Formula, Symmetry, Functional, Result
Ag2MnPbTe4, "I-42m, #121", HSE06, density of states within about 0.2 eV of the Fermi energy 0.061 states/eV per atom; spin polarization around the Fermi energy 21.80 %; largest local magnetic moment (spin contribution) 4.633 Bohr magnetons
CuAuIn4, "P4/mmm, #123", LDA, density of states within about 0.2 eV of the Fermi energy 0.347 states/eV per atom
Li3ScAs2, "P-3m1, #164", PBEsol, density of states within about 0.2 eV of the Fermi energy 0.067 states/eV per atom; isotropic shear modulus μ (Hill approximation) 49.70 GPa; polycrystalline Young's modulus (Hill) 117.2 GPa; elastic stiffness constant C11 135.6 GPa; elastic stiffness constant C12 29.38 GPa; elastic stiffness constant C13 25.86 GPa
Heusler HfCu2Al, -, PBEsol, density of states within about 0.2 eV of the Fermi energy 0.301 states/eV per atom; average electron speed at the Fermi level 7.649 10⁵ m/s; intraband plasma frequency ω_p (isotropic average) 5.702 eV; direction-averaged resistivity scaling figure of merit (ρ_0λ) 11.62 10⁻¹⁶ Ω m²